Formula & Symmetry & Case & Method & Remark & Result \\
\hline
hexagonal TaSiC$_2$ & P6$_3$mc, #186 & lattice parameters set to TiSiC$_2$ values & WC & - & density of states within about 0.2 eV of the Fermi level 0.315 states/eV per atom \\
orthorhombic MoWSi$_4$ & Cmmm, #65 & (100)-plane biaxial strain: -3% & rSCAN & - & density of states within about 0.2 eV of the Fermi level 0.064 states/eV per atom \\
monoclinic CrMo$_2$Hf & P2/m, #10 & +3.38% [010]/[100] shear strain & r2SCAN & - & density of states within about 0.2 eV of the Fermi level 0.817 states/eV per atom; mean Fermi velocity 4.520 10⁵ m/s \\
orthorhombic Pd$_2$PbO$_3$ & Cmmm, #65 & - & SCAN & - & density of states within about 0.2 eV of the Fermi level 0.468 states/eV per atom \\
Mn2GaSi & Pmn21 & spins alternating (100) planes & r2SCAN & - & density of states within about 0.2 eV of the Fermi level 0.432 states/eV per atom; largest spin moment on one atom 2.851 μB \\
hexagonal ZnMgGeSb$_2$ & P-6m2, #187 & - & LAK & - & density of states within about 0.2 eV of the Fermi level 0.335 states/eV per atom \\
rhombohedral TaNb & R-3m, #166 & - & WC & - & density of states within about 0.2 eV of the Fermi level 1.450 states/eV per atom \\
cubic AlAgPtMn & F-43m, #216 & - & LDA & - & density of states within about 0.2 eV of the Fermi level 0.504 states/eV per atom; mean Fermi velocity 5.371 10⁵ m/s; spin polarisation near the Fermi level -29.88 %; largest spin moment on one atom 3.376 μB \\
orthorhombic VGeSi & F222, #22 & lattice parameters set to TiGeSi values & MS2 & - & density of states within about 0.2 eV of the Fermi level 0.685 states/eV per atom \\
orthorhombic NiPd$_2$Mn & Pmm2, #25 & - & PBEsol & - & density of states within about 0.2 eV of the Fermi level 1.183 states/eV per atom; mean Fermi velocity 2.250 10⁵ m/s; largest spin moment on one atom 3.505 μB \\
Ta2Ir3Pt3B2 & P4mm & on the lattice of Hf2Ir3Pt3B2 & PBE & - & density of states within about 0.2 eV of the Fermi level 0.396 states/eV per atom \\
MoVS4 & P-6m2 & -2.4% biaxial strain in the (0001) plane & LDA & - & density of states within about 0.2 eV of the Fermi level 0.487 states/eV per atom; largest spin moment on one atom 0.000 μB \\
tetragonal Al$_4$CuPt & P4/mmm, #123 & 2 GPa & PBE & - & density of states within about 0.2 eV of the Fermi level 0.351 states/eV per atom \\
hexagonal ReMoS$_4$ & P-6m2, #187 & - & rev-vdW-DF2 & - & density of states within about 0.2 eV of the Fermi level 0.612 states/eV per atom \\
tetragonal NiRu$_5$Ta$_2$Ti$_2$ & P4mm, #99 & under uniaxial strain of -3.6% in the [100] direction & LDA & - & density of states within about 0.2 eV of the Fermi level 0.780 states/eV per atom \\
cubic InCdGe & F-43m, #216 & - & PBEsol & - & density of states within about 0.2 eV of the Fermi level 0.575 states/eV per atom; mean Fermi velocity 8.584 10⁵ m/s; Drude plasma energy (mean over directions) 7.377 eV; resistivity times mean free path, ρλ (mean over directions) 9.187 10⁻¹⁶ Ω m² \\
orthorhombic TiZr$_3$N$_4$ & Pmmm, #47 & (010)-plane biaxial strain: -1.6% & PBE & - & density of states within about 0.2 eV of the Fermi level 0.372 states/eV per atom; energy relative to the unstrained cell 11.70 meV/atom; mean in-plane stress, positive in tension -10.30 GPa \\
monoclinic InCo$_2$CuO$_4$ & C2/m, #12 & - & PBEsol & - & density of states within about 0.2 eV of the Fermi level 0.425 states/eV per atom \\
monoclinic Sn$_2$NbMn & P2$_1$, #4 & - & PBEsol & - & density of states within about 0.2 eV of the Fermi level 0.697 states/eV per atom; spin polarisation near the Fermi level -3.01 %; largest spin moment on one atom 2.979 μB \\
NiAg3 & Pm-3m & - & PBEsol & doubtful & density of states within about 0.2 eV of the Fermi level 0.512 states/eV per atom \\
rhombohedral Ni$_3$CoSi$_4$ & R3, #146 & (0001)-plane biaxial strain: -1.5% & r2SCAN & - & density of states within about 0.2 eV of the Fermi level 0.233 states/eV per atom; energy relative to the unstrained cell 5.610 meV/atom; mean in-plane stress, positive in tension -5.651 GPa \\
orthorhombic CoZrGe$_2$ & Pmc2$_1$, #26 & - & PBE & - & density of states within about 0.2 eV of the Fermi level 0.593 states/eV per atom; spin polarisation near the Fermi level -8.53 %; largest spin moment on one atom 0.183 μB \\
hexagonal Zn$_2$Na & P6/mmm, #191 & 16 GPa & r2SCAN & - & density of states within about 0.2 eV of the Fermi level 0.239 states/eV per atom \\
ReSSe & - & sheet & PBEsol & - & density of states within about 0.2 eV of the Fermi level 0.527 states/eV per atom \\